Ti3Co5P4 [Pm] was studied in r²SCAN, where its states at the Fermi level equals 0.36 per eV per atom. Within r2SCAN+rVV10, rhombohedral RhAc2 [R-3m] is found to have a states at the Fermi level of 0.77 per eV per atom. Within r²SCAN, SrNi2RuGa4 [R-3m] is found to have a states at the Fermi level of 0.47 per eV per atom. orthorhombic Zn7Ag2 [Cmcm] was studied in r²SCAN, where its states at the Fermi level equals 0.19 per eV per atom. tetragonal AgNi4La2As3 [P-4m2] was studied in r²SCAN, where its states at the Fermi level equals 0.47 per eV per atom. tetragonal Al2NbHf [P4/mmm] was studied in r²SCAN, where its states at the Fermi level equals 0.49 per eV per atom. tetragonal IrRhRbSb2 [I-4m2] was studied in r2SCAN+rVV10, where its states at the Fermi level equals 0.30 per eV per atom. MgRuB4 [Pbam] was studied in r²SCAN, where its states at the Fermi level equals 0.29 per eV per atom. monoclinic Y11La4S22 [C2/m] was studied in r²SCAN, where its states at the Fermi level equals 0.073 per eV per atom. Within r²SCAN, tetragonal Al3CaGe [I4mm] is found to have a states at the Fermi level of 0.50 per eV per atom. Within r²SCAN, monoclinic Co3Sc2Si5 [C2/c] is found to have a states at the Fermi level of 0.28 per eV per atom. Within r²SCAN, hexagonal BiIn2Pd6 [P-62m] is found to have a states at the Fermi level of 0.36 per eV per atom. Within r²SCAN, orthorhombic Mo5Ta7 [Cmmm] is found to have a states at the Fermi level of 0.77 per eV per atom. Within r²SCAN, CaFe3Ge2 [P63/mmc] is found to have a states at the Fermi level of 0.61 per eV per atom. Mg2Ag5In [Pbam] was studied in r²SCAN, where its states at the Fermi level equals 0.26 per eV per atom. Within r²SCAN, tetragonal Ni5MgSc4 [P4/mmm] is found to have a states at the Fermi level of 0.57 per eV per atom.